PBE run on A15 V3Al, neutral vanadium vacancy (Vac_V), 32 atoms/cell finished: density of states within about 0.4 eV of the Fermi energy = 1.328 states/eV per atom
WC run on layered LiTiO2 finished: density of states within about 0.4 eV of the Fermi energy = 0.400 states/eV per atom
GFN1-xTB (tight binding) run on SnSi4C3Ge2 in R3m, no. 160 finished: density of states within about 0.4 eV of the Fermi energy = 0.091 states/eV per atom
revTPSS run on W2GeSi3 in Fdd2, As substituting for Si (next to 3 Ge, 2 Si and 5 W), 1 in 12 finished: density of states within about 0.4 eV of the Fermi energy = 0.186 states/eV per atom
LDA run on TiMo7 in Cmmm, no. 65 finished: density of states within about 0.4 eV of the Fermi energy = 0.556 states/eV per atom
r2SCAN run on Ta4NbN5 in Amm2, no. 38 finished: density of states within about 0.4 eV of the Fermi energy = 0.050 states/eV per atom
rVV10 run on Ti2InN3 in P-3m1, no. 164, substitutional S on the N site (S_N) (next to 3 In and 3 Ti), sublattice concentration 1/12 finished: density of states within about 0.4 eV of the Fermi energy = 0.294 states/eV per atom
r2SCAN run on LaZnSbS in P4/nmm finished: density of states within about 0.4 eV of the Fermi energy = 0.113 states/eV per atom
PBE run on NbMoAl10 in R-3, Sn substituting for Al (next to 9 Al and 3 Mo), 1 in 40 finished: density of states within about 0.4 eV of the Fermi energy = 0.236 states/eV per atom
LAK run on HfZrN2 in P-3m1, no. 164 finished: density of states within about 0.4 eV of the Fermi energy = 0.243 states/eV per atom
PBEsol run on TiTaNbAl9 in Cm, no. 8 finished: density of states within about 0.4 eV of the Fermi energy = 0.265 states/eV per atom, enthalpy of mixing ΔH_mix from the C2/m end members TiNb2Al9 and TiTa2Al9 = -0.278 meV/atom
LDA run on Mn6Ni16P7 in Fm-3m, no. 225 finished: density of states within about 0.4 eV of the Fermi energy = 0.548 states/eV per atom, spin polarization near the Fermi level = -11.81 %, largest on-site spin moment = 3.328 μ_B